DFT results

LaFe2C2 [I4/mmm]; DFT-r2SCAN; volume 12.3 Å³ per atom
In2Sb4N3P3 [P3m1]; rVV10; density 5.091 g/cm³; mean distance to the nearest neighbour 2.417 Å; lattice constant a 3.837 Å; lattice constant c 21.78 Å; mean distance from the In site to its first shell of neighbours 2.463 Å
GaInLa4Rh4 [C2/m]; WC; density of states within about 0.2 eV of the Fermi level 0.777 states/eV per atom
SrLaAgSe3 [C2/m], -1.5% biaxial strain in the (010) plane; DFT-PBEsol; volume 26.5 Å³ per atom